Computed values

the reaction cyclo[C(CH2CH3)(SiCl)CHCHCHCH]* → cyclo[C(CH2CH3)(Si)CHCHCHCH]* + Cl* on Co/Si-terminated CoSi2(110)
functional: RPBE//rev-vdW-DF2
activation energy from the adsorbed reactant: 0.40 eV

CH2CH(O)CCH* dissociation to CHCCH(CH)O* + H* at the (100) surface of iridium
functional: rev-vdW-DF2
remark: this method missed its lab check
activation energy from the adsorbed reactant: 0.43 eV

the reaction Ru(Me-amd)2(CO)2* → Ru(Me-amd)2(CO)* + CO* on Ru(10-15) precovered with 5.9 CH3 per nm², 1.69 nm² cell, Me-amd: N,N'-dimethylacetamidinate
functional: RPBE//rev-vdW-DF2
remark: the layer rearranges into a higher form than its reference, and a lower one may exist; the saddle has no imaginary mode on a rigid slab; the search may have missed a lower arrangement of the layer; the reactant is unbound in this method, so this means little
activation energy from the adsorbed reactant: 0.46 eV

reaction Al(dmap)(CH3)* → Al(CH3)* + dmap* on Al/Cu-terminated θ-CuAl2(101), dmap: 1-dimethylamino-2-propoxide
functional: r2SCAN+rVV10//rev-vdW-DF2
remark: the same calculation in rev-vdW-DF2 missed its lab check
activation energy from the adsorbed reactant: 1.51 eV

reaction Ti(CH3)Cl3* → Ti(CH2)Cl3* + H* on Al-terminated γ-TiAl(110) precovered with 6.6 C2H5 per nm², 1.37 nm² cell
functional: optB88-vdW//rev-vdW-DF2
remark: the same calculation in rev-vdW-DF2 missed its lab check on clean surfaces' barriers; the surface itself rearranges; an adsorbed state may be short-lived; the layer rearranges into a higher form than its reference, and a lower one may exist; may include a further rebuilding of the surface
activation energy from the adsorbed reactant: 2.87 eV

the reaction CH3CH2OH* → CH2CH2OH* + H* on Mo(110) precovered with 2.9 (CH3)3CN per nm², 1.75 nm² cell
functional: optB88-vdW//rev-vdW-DF2
remark: the same calculation in rev-vdW-DF2 missed its lab check on clean surfaces' barriers
activation energy from the adsorbed reactant: 1.08 eV
reverse Ea relative to isolated adsorbed products: 1.28 eV
ETS − E(gas-phase reactant): 0.36 eV

CHCHCCHCHCHCO* dissociation to CHCHCCHCHCHC* + O* at the (100) surface of rhodium
functional: rev-vdW-DF2
remark: this method missed its lab check
activation energy from the adsorbed reactant: 1.49 eV

reaction Ni(cyclo[C(CHCH3)CHCHCHCH])(EtCp)* → Ni(EtCp)* + cyclo[C(CHCH3)CHCHCHCH]* on Al-terminated NiAl(100)
functional: RPBE//rev-vdW-DF2
remark: a bond is so stretched that an adsorbate may be little more than its pieces
activation energy from the adsorbed reactant: 0.64 eV

the reaction AlH2(acac)* → AlH(acac)* + H* on Al/Ru-terminated RuAl(110), acac: acetylacetonate
functional: optB88-vdW//rev-vdW-DF2
remark: the same calculation in rev-vdW-DF2 missed its lab check; the top lies below the separated reactants or products
activation energy from the adsorbed reactant: 0.06 eV
ETS − E(gas-phase reactant): -3.59 eV

reaction Si3H8* → SiH3SiH2* + SiH3* on Si-terminated IrSi(011) (axes b < a < c) precovered with 8.9 Cl per nm², 1.57 nm² cell
functional: RPBE//rev-vdW-DF2
remark: only an estimate, as no saddle converged; the reactant is unbound in this method, so this means little
activation energy from the adsorbed reactant: 2.83 eV

SiH2I2* scission to SiH2I* + I* on Si-terminated RhSi (011) (MnP structure type, axis convention b < a < c) precovered by 10.1 F nm⁻², 1.58 nm² cell
functional: optB88-vdW//rev-vdW-DF2
remark: the same calculation in rev-vdW-DF2 missed its lab check on clean surfaces' barriers; the surface itself rearranges; the layer rearranges into a lower form than its reference; the layer has a lower arrangement that the search missed; the barrier may be too high, as the path starts above the reactants' lowest state; counts from the reactant's rearranged layer; the top may be too high, as its layer is in a higher form than the reactant's; may include a further rebuilding of the surface
activation energy from the adsorbed reactant: 3.22 eV

the reaction Ni(CH2CHCH2)(Cp)* → Ni(Cp)* + CH2CHCH2* on Ni/Si-terminated NiSi(111) precovered with 3.5 CH3 per nm², 1.16 nm² cell
functional: rev-vdW-DF2
remark: this method missed its lab check on clean surfaces' barriers; the layer rearranges into a higher form than its reference, and a lower one may exist; DFT didn't follow the whole path
activation energy from the adsorbed reactant: 0.45 eV
ETS − E(gas-phase reactant): -0.70 eV

the reaction H2* → 2 H* on Si-terminated Mo3Si(110) precovered with 8.9 Cl per nm², 1.35 nm² cell
functional: rev-vdW-DF2
remark: this method missed its lab check on clean surfaces' barriers; the saddle has no imaginary mode on a rigid slab; the saddle is mainly another motion than the bond's breaking
activation energy from the adsorbed reactant: 0.51 eV
reverse Ea relative to isolated adsorbed products: 0.93 eV
ETS − E(gas-phase reactant): 0.46 eV

surface reaction TiBr2_ads → TiBr_ads + Br_ads on C54-type TiSi2(131) terminated by both Si and Ti atoms (axis convention a < b < c)
functional: RPBE//rev-vdW-DF2
remark: the saddle has no imaginary mode on a rigid slab
activation energy from the adsorbed reactant: 0.97 eV

SiHCl3* dissociating into SiHCl2* and Cl* on Ru/Si-terminated RuSi (CsCl type) (110) precovered with 6.2 CO per square nanometre, 0.97 nm² cell
functional: r2SCAN+rVV10//rev-vdW-DF2
remark: the same calculation in rev-vdW-DF2 missed its lab check on clean surfaces' barriers; DFT didn't follow the whole path
activation energy from the adsorbed reactant: 1.27 eV
ETS − E(gas-phase reactant): 0.62 eV

reaction TiCpCl2* → TiCl2* + (Cp)* on Si/Ti-terminated Ti5Si3(0001)
functional: RPBE//rev-vdW-DF2
remark: the program warned about an electronic state; an adsorbate's ring lies on the surface, and has nearly left its metal
activation energy from the adsorbed reactant: 0.76 eV